crystal & symmetry & system & theory & result \\
\hline
Ag$_{5}$Al$_{3}$ intermetallic & No. 123 & - & MS-B86bl & electronic DOS in a window of about ±0.2 eV centered on the Fermi energy 0.256 states/eV per atom \\
zirconium hafnium copper nitride (ZrHf$_{2}$CuN) & No. 123 & - & HSE06 & electronic DOS in a window of about ±0.2 eV centered on the Fermi energy 0.319 states/eV per atom; Hill shear modulus 104.5 GPa; VRH Young's modulus 258.5 GPa; C$_{11}$ 339.9 GPa; C$_{12}$ 83.10 GPa; C$_{13}$ 72.11 GPa \\
PdInSn intermetallic & No. 186 & - & r²SCAN & electronic DOS in a window of about ±0.2 eV centered on the Fermi energy 0.347 states/eV per atom; Drude ħω_p (rms average over x, y and z) 6.544 eV; ħω_p,ab 7.018 eV; ω$_{p}$ ∥ c 5.476 eV; ⟨ρλ⟩ (orientational average) 12.21 10⁻¹⁶ Ω m²; basal-plane resistivity scaling figure of merit (ρ$_{0λ}$) 10.74 10⁻¹⁶ Ω m² \\
strontium europium copper arsenide (SrEuCu$_{2}$As$_{2}$) & No. 164 & on the lattice of SrCaCu2As2 & optB86b-vdW+U & electronic DOS in a window of about ±0.2 eV centered on the Fermi energy 0.100 states/eV per atom; spin polarization ratio near the Fermi energy 67.13 %; highest spin magnetic moment among all atomic sites 6.725 μB \\
La$_{2}$Ag$_{2}$SiAl & No. 156 & - & PBEsol & electronic DOS in a window of about ±0.2 eV centered on the Fermi energy 0.803 states/eV per atom; Hill shear modulus 29.32 GPa; VRH Young's modulus 77.40 GPa; C$_{11}$ 130.7 GPa; C$_{12}$ 66.10 GPa; C$_{13}$ 56.12 GPa \\
W3IrPt2 & P4/mmm & on the lattice of Nb3IrPt2 & r²SCAN & electronic DOS in a window of about ±0.2 eV centered on the Fermi energy 0.672 states/eV per atom; Drude ħω_p (rms average over x, y and z) 4.784 eV; ħω_p,ab 5.340 eV; ω$_{p}$ ∥ c 3.408 eV; ⟨ρλ⟩ (orientational average) 13.60 10⁻¹⁶ Ω m²; basal-plane resistivity scaling figure of merit (ρ$_{0λ}$) 11.20 10⁻¹⁶ Ω m² \\
YNi2P2 & P-3m1 & - & PBEsol & electronic DOS in a window of about ±0.2 eV centered on the Fermi energy 0.694 states/eV per atom; Drude ħω_p (rms average over x, y and z) 4.753 eV; ħω_p,ab 4.797 eV; ω$_{p}$ ∥ c 4.664 eV; ⟨ρλ⟩ (orientational average) 11.13 10⁻¹⁶ Ω m²; basal-plane resistivity scaling figure of merit (ρ$_{0λ}$) 10.55 10⁻¹⁶ Ω m² \\
Ti2GeSi2 & Immm & - & AM05 & electronic DOS in a window of about ±0.2 eV centered on the Fermi energy 0.312 states/eV per atom \\